Calculated properties

At the B3LYP-D4/C-PCM level, the third intermediate in the aqueous cleavage of the Si-O bond of Si(OSiH3)F2-OSiH3 (a cluster model of SiO2) by water (helped by acetic acid) (3 further explicit waters, etchant at 1 mol/L, associative path; at this point: adduct) shows a r(Si–O_leaving) of 1.909 Å.